Computed values

Within r²SCAN + T-matrix and Boltzmann transport, a zinc-on-gallium substitution (Zn_Ga) in corundum-type gallium(III) oxide (charge state -1, free-carrier scattering neglected, defect concentration 1 × 10²⁰ cm⁻³) (remark: this method missed its lab check on dopants that give free carriers; the defect's scattering is probably a little low) is found to have an average inverse phonon lifetime due to defects at 1.5 THz of 0.13 ns⁻¹, an average inverse phonon lifetime due to defects at 2 THz of 0.44 ns⁻¹, an average inverse phonon lifetime due to defects at 3 THz of 4.2 ns⁻¹, an average inverse phonon lifetime due to defects at 4 THz of 26 ns⁻¹, an average inverse phonon lifetime due to defects at 6 THz of 28 ns⁻¹ and an average inverse phonon lifetime due to defects at 8 THz of 57 ns⁻¹. Within r²SCAN + T-matrix and Boltzmann transport, a cobalt-on-boron substitution (Co_B) in zinc-blende boron phosphide [F-43m, No. 216] (defect charge +1, spin moment 1 μB, 1×10²⁰ defects per cm³, phonon-electron scattering not included) (remark: this method missed its lab check on dopants that give free carriers; leaves out scattering by the defect's spin or reorientation; rough, as its spin state depends on the k-points) is found to have an average inverse phonon lifetime due to defects at 1.5 THz of 1.8 ns⁻¹, an average inverse phonon lifetime due to defects at 2 THz of 8.7 ns⁻¹, an average inverse phonon lifetime due to defects at 3 THz of 420 ns⁻¹, an average inverse phonon lifetime due to defects at 4 THz of 180 ns⁻¹, an average inverse phonon lifetime due to defects at 6 THz of 220 ns⁻¹ and an average inverse phonon lifetime due to defects at 8 THz of 150 ns⁻¹. A silver-on-indium substitution (Ag_In) in bixbyite indium(III) oxide (indium site of C2 point symmetry, uncharged, [defect] = 1 × 10²⁶ m⁻³) was studied in r²SCAN + T-matrix and Boltzmann transport (remark: this method missed its lab check; the change in the bonds probably reaches beyond the atoms calculated), where its average inverse phonon lifetime due to defects at 0.5 THz equals 0.015 ns⁻¹, its average inverse phonon lifetime due to defects at 1 THz equals 0.21 ns⁻¹, its average inverse phonon lifetime due to defects at 1.5 THz equals 1.1 ns⁻¹, its average inverse phonon lifetime due to defects at 2 THz equals 3.8 ns⁻¹, its average inverse phonon lifetime due to defects at 3 THz equals 18 ns⁻¹ and its average inverse phonon lifetime due to defects at 4 THz equals 30 ns⁻¹. A vanadium-on-gallium substitution in GaAs (gallium arsenide) (neutral defect with 2 unpaired electrons, concentration 1 × 10²⁰ cm⁻³) was studied in PBEsol (partly with r²SCAN force constants) + T-matrix and Boltzmann transport (remark: the same calculation in r2SCAN missed its lab check; leaves out scattering by the defect's spin or reorientation; from a small supercell, whose images affect the defect strongly), where its average inverse phonon lifetime due to defects at 0.5 THz equals 0.035 ns⁻¹, its average inverse phonon lifetime due to defects at 1 THz equals 0.79 ns⁻¹, its average inverse phonon lifetime due to defects at 1.5 THz equals 7.5 ns⁻¹, its average inverse phonon lifetime due to defects at 2 THz equals 31 ns⁻¹, its average inverse phonon lifetime due to defects at 3 THz equals 24 ns⁻¹ and its average inverse phonon lifetime due to defects at 4 THz equals 2.6 ns⁻¹. A manganese-on-silicon substitution (Mn_Si) in zinc-blende GeSi (ordered host lattice, charge-neutral defect with 3 unpaired electron spins, N_defect = 1 x 10^20 cm^-3) was studied in HSE06 (partly with r²SCAN force constants) + T-matrix and Boltzmann transport (remark: the same calculation in r2SCAN missed its lab check; leaves out scattering by the defect's spin or reorientation; rough, as its electronic state depends on the k-points; the real, disordered material conducts heat much less well), where its average inverse phonon lifetime due to defects at 0.5 THz equals 0.17 ns⁻¹, its average inverse phonon lifetime due to defects at 1 THz equals 4.1 ns⁻¹, its average inverse phonon lifetime due to defects at 1.5 THz equals 58 ns⁻¹, its average inverse phonon lifetime due to defects at 2 THz equals 360 ns⁻¹, its average inverse phonon lifetime due to defects at 3 THz equals 110 ns⁻¹ and its average inverse phonon lifetime due to defects at 4 THz equals 93 ns⁻¹. Within HSE06 (partly with r²SCAN force constants) + T-matrix and Boltzmann transport, Y on Si's site in diamond cubic Si [Fd-3m] (charge -1, Y relaxed off the site, no free-carrier scattering, 1e20 defects/cm³) (remark: the same calculation in r2SCAN missed its lab check on dopants that give free carriers; from a small supercell, whose images affect the defect strongly; rough, as an atom is too loosely held to be harmonic) is found to have an average inverse phonon lifetime due to defects at 1 THz of 57 ns⁻¹, an average inverse phonon lifetime due to defects at 1.5 THz of 9.8 ns⁻¹, an average inverse phonon lifetime due to defects at 2 THz of 16 ns⁻¹, an average inverse phonon lifetime due to defects at 3 THz of 190 ns⁻¹, an average inverse phonon lifetime due to defects at 4 THz of 230 ns⁻¹ and an average inverse phonon lifetime due to defects at 6 THz of 180 ns⁻¹. Within r²SCAN + T-matrix and Boltzmann transport, an oxygen-on-arsenic substitution (O_As) in cubic boron arsenide (1 × 10²⁰ defects per cm³ in the -1 charge state, 2 unpaired spins each, oxygen displaced from the lattice site on relaxation, excluding scattering by free carriers) (remark: this method missed its lab check on dopants that give free carriers; leaves out scattering by the defect's spin or reorientation) is found to have an average inverse phonon lifetime due to defects at 1.5 THz of 0.92 ns⁻¹, an average inverse phonon lifetime due to defects at 2 THz of 3.0 ns⁻¹, an average inverse phonon lifetime due to defects at 3 THz of 19 ns⁻¹, an average inverse phonon lifetime due to defects at 4 THz of 80 ns⁻¹, an average inverse phonon lifetime due to defects at 6 THz of 84 ns⁻¹ and an average inverse phonon lifetime due to defects at 8 THz of 85 ns⁻¹. Within PBEsol (partly with r²SCAN force constants) + T-matrix and Boltzmann transport, Ba on Si's site in 3C-SiC [F-43m] (charge +2, 4 unpaired electrons, no free-carrier scattering, 1e20 defects/cm³) (remark: the same calculation in r2SCAN missed its lab check on dopants that give free carriers; the defect's scattering is probably a little low; leaves out scattering by the defect's spin or reorientation) is found to have an average inverse phonon lifetime due to defects at 2 THz of 8.8 ns⁻¹, an average inverse phonon lifetime due to defects at 3 THz of 970 ns⁻¹, an average inverse phonon lifetime due to defects at 4 THz of 59 ns⁻¹, an average inverse phonon lifetime due to defects at 6 THz of 56 ns⁻¹, an average inverse phonon lifetime due to defects at 8 THz of 140 ns⁻¹ and an average inverse phonon lifetime due to defects at 12 THz of 120 ns⁻¹.